At the PET-OMat-S (machine-learned potential) level, Ta substituting for Hf in Hf2Pd9Sn in P4/mmm (1 in 4) shows a substitution energy of 1.8 eV. At the HSE06 hybrid DFT level, a Sb_{Bi} center (next to 4 Bi and 4 La) in hexagonal LaGaBi2 in P6/mmm (1 in every 24 substituted) shows a substitution energy of -0.1 eV. At the DFT (PBEsol) level, an In_{Al} center in tetragonal nickel aluminate (NiAl2O4) in I41/amd (1 in every 8 substituted) shows a substitution energy of 4.4 eV. According to TM, a Hf_{Ti} center in tetragonal TiRu3RhAl3 in P4mm (1 in every 4 substituted) (remark: doubtful: it includes the strain energy of another functional's geometry) has a substitution energy of 0.2 eV. At the r2SCAN meta-GGA level, K substituting for Ba (site 1 of 3) in Ba5Sb4 in P21/c (1 in 20) (remark: doubtful: it includes the strain energy of another functional's geometry) shows a substitution energy of 1.4 eV. According to DFT-LDA, Sb substituting for Ni in rutile NiF2 in P42/mnm (1 in 8) (remark: doubtful: it includes the strain energy of another functional's geometry) has a substitution energy of -0.1 eV. According to DFT (PBEsol), a Pb_{Bi} center in ullmannite-type IrBiSe (1 in every 8 substituted) (remark: doubtful) has a substitution energy of 0.6 eV. According to BEEF-vdW, K substituting for Ba in BaTaSe3 in P63/mmc (1 in 6) (remark: doubtful: it includes the strain energy of another functional's geometry) has a substitution energy of 1.4 eV. At the HSE06 hybrid DFT level, Ga substituting for Zr (6-fold site) in hexagonal ZrO in P-62m (1 in 18) shows a substitution energy of 4.0 eV. According to rVV10, Te substituting for I in LaFBrI in R3m (1 in 7) has a substitution energy of 2.6 eV. At the SevenNet-l3i5 (machine-learned potential) level, a Bi_{Mg} center in orthorhombic BaMgH4 in Cmcm (1 in every 8 substituted) shows a substitution energy of 2.3 eV. According to r2SCAN+rVV10, a Ta_{Zr} center in orthorhombic zirconium tungstate (ZrW2O8) in Pmn21 (1 in every 4 substituted) has a substitution energy of 2.8 eV. According to DFT (PBEsol), Ti substituting for Mg (site 2 of 2) in Mg3V2O8 in Cmce (1 in 6) has a substitution energy of 0.3 eV. At the HSE06 hybrid DFT level, W substituting for Mo in MoCoGa in F-43m (1 in 8) (remark: doubtful: it includes the strain energy of another functional's geometry) shows a substitution energy of 0.2 eV. At the DFT-LDA level, a Zn_{Al} center in monoclinic In3Al2P5 in C2/m (1 in every 6 substituted) (remark: doubtful: it includes the strain energy of another functional's geometry) shows a substitution energy of 1.1 eV. According to r2SCAN meta-GGA, a Cd_{In} center in tetragonal RuIn2 in P4/mmm (1 in every 16 substituted) has a substitution energy of 0.4 eV. According to HSE06 hybrid DFT, a Zn_{Pt} center in rhombohedral Hf2V3Pt in R-3m (1 in every 4 substituted) has a substitution energy of 2.8 eV. At the HSE06 hybrid DFT level, Hf substituting for Zr in Zr4PtGa in I422 (1 in 16) (remark: doubtful: the cells may differ in a second way, such as a distortion that only some of them made, so their differences needn't come from the stated change) shows a substitution energy of 0.0 eV. According to DFT (PBEsol), a Zn_{Pd} center (site 2 of 7) in orthorhombic Pt3Pd13 in Amm2 (1 in every 26 substituted) has a substitution energy of -1.4 eV. According to HSE06 hybrid DFT, Ga substituting for Cd in Fr2CdSe2 in Ibam (1 in 6) (remark: doubtful: it includes the strain energy of another functional's geometry) has a substitution energy of 1.1 eV. At the PET-OMAD-S (machine-learned potential) level, a Sc_{Hf} center (site 2 of 3) in trigonal Hf3Ta2NbC6 in P3m1 (1 in every 9 substituted) shows a substitution energy of 0.7 eV. At the optB86b-vdW level, a Bi_{Cd} center (site 5 of 7) in rhombohedral Cd7Se6Te in R3m (1 in every 21 substituted) (remark: doubtful: it includes the strain energy of another functional's geometry) shows a substitution energy of 1.7 eV. According to DFT-LDA, a Ge_{Sb} center in tetragonal Au2In2SnSb in P-4m2 (1 in every 4 substituted) (remark: doubtful: it includes the strain energy of another functional's geometry) has a substitution energy of 0.0 eV. At the r2SCAN meta-GGA level, a Sc_{Ti} center in cubic TiTaWAl in F-43m (1 in every 8 substituted) shows a substitution energy of 0.3 eV. At the vdW-DF2 level, As substituting for Te in Cd3HgSe2Te2 in Amm2 (1 in 8) (remark: doubtful: it includes the strain energy of another functional's geometry) shows a substitution energy of 1.3 eV. According to PET-OMAD-S (machine-learned potential), Al substituting for Ti in ZrTiSeTe3 in Pm (1 in 4) (remark: doubtful: it includes the strain energy of another functional's geometry) has a substitution energy of 1.6 eV. According to DFT (PBEsol), Pb substituting for Sn in PtNi5Sn2 in I4/mmm (1 in 8) has a substitution energy of 1.4 eV. At the DFT (PBEsol) level, Cd substituting for Pt in L12 CrPt3 in Pm-3m (1 in 24) shows a substitution energy of 0.4 eV. According to optB88-vdW, a Ru_{Sr} center in scheelite-type strontium molybdate in I41/a (1 in every 4 substituted) (remark: doubtful: it includes the strain energy of another functional's geometry) has a substitution energy of 9.5 eV. At the DFT (PBEsol) level, a P_{S} center in tetragonal LiAgAl2S4 in I-4 (1 in every 16 substituted) shows a substitution energy of 2.5 eV. According to r2SCAN meta-GGA, a Pb_{Pd} center in tetragonal FePtPdCu in I-4m2 (1 in every 8 substituted) has a substitution energy of 1.8 eV. At the r2SCAN+rVV10 level, a Si_{P} center (site 3 of 6) in orthorhombic In3Ga4P6As in Imm2 (1 in every 12 substituted) shows a substitution energy of 1.9 eV.